{"formula": "ligand-exchange pathway from Co(CH2CHCH2)(CO)3 + TiCl4 to CoCl(CO)3 + Ti(CH2CHCH2)Cl3 in the gas phase", "xc": "ωB97X-D3(BJ)", "change in entropy from reactants to products at 298 K and 1 bar [J/(mol K)]": 62.9, "ZPE correction to ΔH_rxn [kJ mol⁻¹]": -11.1}
{"formula": "In3AlAs4", "sg": "P-43m, cubic", "case": "Nb_Al, ordered alloy", "xc": "DD-RSH-CAM", "q_min (lowest stable charge state) [e]": 0.00}
{"formula": "tetragonal (P42/nmc) Hf0.75Zr0.25O2 with Sc on 12.5% of the cation sites and compensating vacancies on 3.12% of the O sites", "case": "stress-free, one quasi-random Hf21Zr7Sc4O62 cell", "xc": "DFT (r2SCAN)", "remark": "not checked against measurements; the tetragonal cell is distorted, and is tetragonal only on average", "average high-frequency dielectric constant ε_∞": 4.75}
{"formula": "amorphous In-Ga-Zn oxide (In:Ga:Zn = 10:1:1)", "case": "O atom (neighbours In at 2.06 Å (which has 5 O), In at 2.09 Å (6 O), In at 2.09 Å (6 O); 2.95 Å from the defect) at an O vacancy (charge 0; the missing O was bonded to 4 In; nearest metals In at 1.7 Å, In at 2.0 Å, In at 2.5 Å, In at 2.9 Å and Zn at 3.7 Å)", "xc": "HSE06 on r2SCAN geometries", "remark": "such values missed their lab check; a learned potential made the glass", "¹⁷O quadrupolar coupling constant C_Q [MHz]": 5.21, "electric field gradient asymmetry parameter": 0.71}
{"formula": "reaction of H3PO4 with Ge(OH)3–OGe(OH)3 (model compound for GeO2) that cleaves the Ge–O linkage in aqueous solution", "case": "explicit solvation by 4 further H2O, 1 mol dm⁻³ etchant, by an associative mechanism", "xc": "r2SCAN-D4/SMD//B3LYP-D4", "remark": "this method missed its lab check; the change with temperature is unreliable", "lg(k/s⁻¹) per bond from Eyring theory at 80 °C and c(etchant) = 1 mol/L": 7.8, "lg(k/s⁻¹) per bond from Eyring theory at 160 °C and c(etchant) = 1 mol/L": 6.3}
{"formula": "IrF6 on Ir(211) with 3.7 preadsorbed Si atoms per nm²", "case": "periodic surface cell of 1.09 square nanometres", "xc": "rev-vdW-DF2", "remark": "it may split as it lands", "nearest-neighbour F_ads–Si_surf distance [Å]": 1.65, "nearest-neighbour F_ads–Ir_surf distance [Å]": 2.08, "longest Ir-F bond length in the adsorbate [Å]": 2.30}
{"formula": "decomposition of chemisorbed or physisorbed CH3CH(CH2)N to surface-bound CH3CH(CH)N and H on Co/Si-terminated CoSi2(110)", "xc": "harmonic transition-state theory on rev-vdW-DF2", "remark": "this method missed its lab check on barriers", "200 °C forward rate constant, log10(k/s⁻¹)": 9.5, "300 °C forward rate constant, log10(k/s⁻¹)": 10.1, "400 °C forward rate constant, log10(k/s⁻¹)": 10.6, "log10 of the backward rate constant in site⁻¹ s⁻¹ at 300 °C and unit coverages": 9.8}
{"formula": "free-standing (111) slab of polar orthorhombic (Pca21) HfO2 with 6 cation layers", "case": "c as polar axis, positive polar surface functionalized with OH⁻ and negative one with H⁺, areal density 1 per 45 Å² each", "xc": "r2SCAN on r2SCAN+rVV10 geometries", "remark": "not checked against measurements; sensitive to the arrangement of H", "vacuum level (VL) offset of the +P face with respect to the −P face [eV]": 0.56}